Formula & Symmetry & Case & Functional & Remark & Result \\
\hline
the reaction HCl* + O* → OH* + Cl* on Mo/Si-terminated tetragonal MoSi2(110) & - & - & harmonic transition-state theory on r2SCAN+rVV10//rev-vdW-DF2 & the same calculation in rev-vdW-DF2 missed its lab check on barriers; the saddle has no imaginary mode on a rigid slab & log10(kf/s⁻¹) at 200 °C, per site at unit coverages 9.6; log10(kf/s⁻¹) at 300 °C, per site at unit coverages 10.0; log10(kf/s⁻¹) at 400 °C, per site at unit coverages 10.3; log10 of the reverse rate constant in s⁻¹ at 300 °C, per site at unit coverages 4.5 \\
amorphous Al2O3 film surface with an areal OH density of 7.2/nm² & - & reaction O-[C2H5]* + MoO2Cl2 → O-MoOCl2(O[C2H5])* at a full inhibitor layer of iodoethane (bound by EtI + H* → C2H5* + HI; 4.5 per nm²), less one molecule per cell,, 1.11 nm² cell & r2SCAN+rVV10 & one patch of a glass that a learned potential made; the slab has a lower form & reacting C-O distance at the transition state (shorter of two) 2.39 Å; longer reacting C-O distance at the transition state 2.40 Å; transition-state Mo–O distance (reacting atoms) 1.93 Å \\
rhombohedral germanium telluride & - & Hf replacing Ge & HSE & a further charge may be stable; this method missed its lab check & maximum stable charge state 2 e; q_min (lowest stable charge state) 0.00 e \\
amorphous InGaZnO4 & - & Zn atom (bonded to 4 O; 3.99 Å from the defect) at interstitial H (charge -1; as a hydroxyl; nearest metals Zn at 2.4 Å, Ga at 2.4 Å, Zn at 2.5 Å, In at 2.7 Å and In at 2.8 Å) & r²SCAN & such values missed their lab check; a learned potential made the glass; metals trap two of the electrons, and in HSE06 such forms are almost never as stable as charge +1 & ⁶⁷Zn quadrupolar coupling constant C_Q 11.9 MHz; quadrupole asymmetry parameter η 0.34 \\
[SbCl(OH)3]⁻(aq) & - & seesaw, singlet & ωB97M-V/SMD//B3LYP-D4 with no outer waters & - & Wiberg bond index (WBI) between Sb and Cl 0.28; lowest Sb–OH WBI 0.63; largest Sb–hydroxide Wiberg bond order 0.66 \\
Ru(C2H5)(CO) adsorbed on the Ru (10-11) facet & - & - & rev-vdW-DF2 & - & minimum Ru(ads)-Ru(surf) bond distance 2.52 Å; shortest interfacial C–Ru bond, adsorbate C to surface Ru 2.19 Å; shortest interfacial O–Ru bond, adsorbate O to surface Ru 2.19 Å; longest intra-adsorbate Ru-C bond length 2.34 Å; d_C–C of the adsorbed species 1.49 Å; d(Ru–H) in the adsorbate 1.89 Å \\
methylated amorphous SiO2 with 2.8 × 10¹⁴ Si-CH3/cm² and 1.4 × 10¹⁴ OH/cm² (SiOCH model) & - & reaction O-[C3H9Si]* + Ru(EtCp)(NC4H4) → O-Ru(NC4H4)* + [C3H9Si]EtCp (Ru(EtCp)(NC4H4) = (ethylcyclopentadienyl)(pyrrolyl)ruthenium) at a full inhibitor layer of (dimethylamino)trimethylsilane (bound by SiMe3(NMe2) + H* → SiC3H9* + C2H7N; 0.7 per nm²), 1.45 nm² cell, gas at 10 Pa & transition-state theory on HSE06-D3(BJ)//r2SCAN+rVV10 & not checked against measurements; a higher saddle may lie on the way; from a constrained structure, not a true saddle; one patch of a glass that a learned potential made; the slab may have a lower form; with estimated vibrations & log₁₀ of the net reaction rate per surface site (s⁻¹) at 150 °C, side reactions ignored -51.4; log₁₀ of the net reaction rate per surface site (s⁻¹) at 250 °C, side reactions ignored -42.0; log₁₀ of the net reaction rate per surface site (s⁻¹) at 350 °C, side reactions ignored -35.6 \\
TaN(100) (cubic, clean, distorted) & - & O atom (bonded to Mo, and to Ta of the surface; one of 2 alike) of intact adsorbed MoO2Cl2, coverage 0.65 per nm² & r2SCAN ΔSCF on r2SCAN+rVV10 geometries & its lab check passed, but had no case like this; the thin slab distorts; the surface is metastable, as it has a lower form; the slab is probably too thin, so it may be 0.4 eV off & O 1s core-level binding energy (CLBE, Fermi-level reference, aligned to one measured peak) 530.12 eV \\
OsAl & Pm-3m & Al on Os's site paired with one Os vacancy & RPBE + transition-state theory with r2SCAN vibrations & the same calculation in r2SCAN missed its lab check on diffusion in compounds; uses lower magnetic states in which it wasn't relaxed & log10 of the defect diffusion coefficient in cm²/s at 300 °C -24.8 \\
Si dopant on the Hf site at the 180° (010) domain wall in orthorhombic Pca2_1 HfO2 & - & with the tetragonal pattern kept and the polar layers in register, at -1% biaxial strain across the polar axis, charge 0, defect at (0, 0, 0) of the non-polar parent's cell, one defect per 53 Å² of wall, wall moving with oxygen staying in its cation tetrahedron & HSE06 on r2SCAN+rVV10 geometries & not checked against measurements; the wall slides freely from some places & overall barrier to wall passage through the defect, lower-barrier direction 1.011 eV; overall DW propagation barrier across the defect site (harder direction) 1.011 eV \\
bare Cu(111) slab & - & reaction RuO4 → RuO3* + O*, 0.88 nm² cell & r2SCAN+rVV10 & this method missed its lab check on barriers; a higher saddle may lie on the way & reaction barrier from the adsorbed state 0.81 eV; energy of the transition state with respect to the separated reactants -2.81 eV \\
Ag adatom on free-standing 1H-WS2 monolayer with a WS_3 vacancy cut from the upper face, one W removed with three of its S neighbours & - & - & rev-vdW-DF2 on r2SCAN+rVV10 geometries & the same calculation in r2SCAN+rVV10 missed its lab check & binding energy at the most stable site, relative to the free atom (positive = bound) 2.26 eV; ETS − E_free atom for penetration through the sheet -1.82 eV; energy change from an adatom on the pristine sheet to the most stable site -1.69 eV; energy of the penetration transition state referenced to the adatom on the pristine sheet -1.25 eV \\
Rh(acac) adsorbed on Al/Rh-terminated RhAl(110) & - & acac: acetylacetonate & rev-vdW-DF2 & - & shortest interfacial Rh–Al bond, adsorbate Rh to surface Al 2.39 Å; minimum Rh(ads)-Rh(surf) bond distance 2.69 Å; shortest interfacial O–Al bond, adsorbate O to surface Al 1.89 Å; shortest interfacial O–Rh bond, adsorbate O to surface Rh 2.21 Å; max. C-C bond length (adsorbate) 1.51 Å; longest intra-adsorbate C-O bond length 1.38 Å \\
Fd-3m Si_(1−x)N_x with x = 1.56% (7.7×10²⁰ substitutional N atoms per cm³) & - & periodic array of neutral dopants, at the undoped r2SCAN lattice, site symmetry 3m, no spin-orbit coupling & LAK on r2SCAN geometries & not checked against measurements; another form is close in energy, and other methods may prefer it & doping-induced shift of the lowest level of the split valence band edge (majority spin) -0.067 eV; spectral weight of the lowest level of the split valence band edge (majority spin) 61 %; change in energy with doping of the next-to-lowest level split from the top of the valence band, for majority spin 0.108 eV; majority-spin spectral weight of the second-lowest level of the split valence band edge 28 % \\
amorphous 1:2:1 indium-gallium-zinc oxide & - & In atom (neighbours O at 2.10, 2.10, 2.11, 2.13 and 2.20 Å; nearest metal Ga at 2.98 Å; 5.59 Å from the defect) at an O vacancy holding one H (charge 0; as H on metal; the missing O was bonded to 1 In, 1 Ga and 1 Zn; nearest metals Ga at 1.8 Å, In at 2.1 Å, Zn at 2.5 Å, Ga at 2.9 Å and Zn at 3.1 Å) & HSE06 on r2SCAN geometries & not checked against measurements; a learned potential made the glass; it may ionize in a larger cell; this method's Ga and In couplings were 30 to 70% too small in two measured radicals; the isotropic part lacks core polarization; this form is never the stable one in HSE06 & isotropic hyperfine constant A_iso of ¹¹⁵In 184 MHz; ¹¹⁵In hyperfine coupling tensor principal component (smallest in magnitude) 178 MHz; second-strongest principal hyperfine coupling to the indium-115 nucleus 179 MHz; ¹¹⁵In A-tensor principal value (largest by absolute value) 196 MHz \\
free pair of neutral nitrogen and zinc atoms & - & lowest electronic state found, relative to the separate atoms & scalar-relativistic PBE0 & not checked against measurements & interatomic potential at 0.4 Å 841.0 eV; interatomic potential at 0.45 Å 588.0 eV; interatomic potential at 0.5 Å 417.8 eV; interatomic potential at 0.6 Å 223.7 eV; interatomic potential at 0.7 Å 128.4 eV; interatomic potential at 0.8 Å 77.41 eV \\
[Ni(HO2)(H2O)5]+ in water & - & octahedral, triplet, ligand bound by 1 O, protonated at O; ligand, in any protonation state: peroxide & B3LYP-D4/C-PCM with no outer waters & - & bond length between Ni and the ligand O atom 1.998 Å; shortest Ni–O(water) distance 2.103 Å; greatest nickel–oxygen bond length to an aqua ligand 2.119 Å \\
alpha-germanium selenide & Pnma & Cu replacing Ge, with the pure elements as reservoirs & HSE & not checked against measurements & E_form (EF at midgap) -0.09 eV; favoured charge state with the Fermi energy at the middle of the band gap -1 e; formation energy (charge 0, Fermi level at VBM) 0.54 eV; formation energy (charge -1, Fermi level at VBM) 0.59 eV \\
gas-phase dissociative ionization e⁻ + Nb(NtBu)(OH)2 → Nb(OH)2 + NtBu⁺ (rearranged) + 2 e⁻ & - & - & B2GP-PLYP-D3(BJ)//ωB97X-D3(BJ) & not checked against measurements & 0 K thermochemical threshold energy 11.45 eV \\
3C-SiC (F-43m) with Sb on 0.926% of the C sites (4.5×10²⁰ cm⁻³) & - & periodic array of neutral dopants, at the undoped r2SCAN lattice, no spin-orbit coupling & LAK on r2SCAN geometries & not checked against measurements & Fermi energy measured from the bottom of the conduction band for rigid filling of the undoped host bands with as many electrons 0.295 eV; rigid-band density of states at the Fermi level of the undoped host at the same electron concentration 2.4e+21 per eV per cm³ \\
amorphous InZnO_x (In/Zn = 1/5) & - & O atom (bonded to 4 Zn at 1.92 to 2.06 Å) (the lower in coupling of 2 such), defect-free, quenched sample 1 & r²SCAN & such values missed their lab check; a learned potential made the glass & electric quadrupole coupling constant C_Q of the O-17 nucleus -1.99 MHz; quadrupole asymmetry parameter η 0.78 \\
dicobalt boride (Co2B) & I4/mcm & - & r2SCAN+rVV10//rev-vdW-DF2 & not checked against measurements & harmonic formation enthalpy at 298 K -0.227 eV per atom \\
free pair of neutral technetium and mercury atoms & - & lowest electronic state found & scalar-relativistic r2SCAN & - & ε_HOMO(R = 0.4 Å) -3.36 eV; ε_HOMO(R = 0.45 Å) -3.62 eV; ε_HOMO(R = 0.5 Å) -4.49 eV; ε_HOMO(R = 0.6 Å) -4.40 eV; ε_HOMO(R = 0.7 Å) -4.21 eV; ε_HOMO(R = 0.8 Å) -4.26 eV \\
Si(111):H, one H on each top Si atom, after substituting Cl for 5.2 H per nm² & - & 1.15 nm² cell & r2SCAN+rVV10 & - & number of broken back bonds per cell 0.0 \\